Computed values

PBEsol gives a (10-10)-oriented surface of hexagonal Y3RuIn3Ge2 (yttrium ruthenium indium germanide) (P-62m, No. 189) (6.3 Å film) a calculated E_gap of 0.00 eV.
HSE06 predicts that the (110) surface of Y4RuCu3 (P4/mmm) (4.8 Å film) has a calculated E_gap of 0.00 eV.